## Mg3BN3 (magnesium boron nitride) [P63/m]
PET-OMat-S (machine-learned potential) results
remark: without LO-TO splitting
ω_max(Γ): 990 cm-1

## orthorhombic B19 nitinol
LDA results
Fermi velocity averaged over the Fermi surface: 2.658 10⁵ m/s

## Hf2Sb [I4/mmm]
GGA-PBEsol results
calculated VBM–CBM gap: 0.00 eV

## MnCr2Se4 [P-1], (001) biaxial strain, ε = -3%
HISS results
remark: doubtful
largest single-site spin moment (m_max): 4.594 Bohr magnetons
energy relative to the unstrained structure: 17.74 meV per atom
average in-plane stress (tensile positive): -4.713 GPa

## ZrWPtS6 [P3m1]
r2SCAN+rVV10 results
ρ_calc: 6.153 g cm⁻³
nearest-neighbor distance averaged over all atoms: 2.455 angstrom
lattice parameter a: 3.492 angstrom
c-axis lattice parameter: 16.93 angstrom
average distance from the W site to its 6 nearest neighbors: 2.460 angstrom

## MgAg2SiSe4 [I-42m], -1.5% uniaxial strain along [001]
r2SCAN+SOC results
cell volume per atom: 25.1 Å³ per atom

## PtAu2 [P-3m1]
HSE12 results
cell volume per atom: 16.6 Å³ per atom

## Si5Sn [P3m1]
HSE results
shear sound speed (polycrystalline): 4.228 km/s
Debye characteristic temperature from elastic data: 495.0 K

## Fr2Li3I4Br [C2/m]
r²SCAN results
formation energy from the elements: -1.71 eV atom⁻¹

## NiGa [Cmcm]
HSE results
D(E) averaged from about 0.2 eV below to about 0.2 eV above EF: 0.242 states/eV per atom
Fermi velocity averaged over the Fermi surface: 9.855 10⁵ m/s

## HfTiSi2 [Amm2]
rev-vdW-DF2 results
D(E) averaged from about 0.2 eV below to about 0.2 eV above EF: 0.312 states/eV per atom
Fermi velocity averaged over the Fermi surface: 3.750 10⁵ m/s

## Cu2YGaSe4 [I-42m]
N12 results
K0: 59 GPa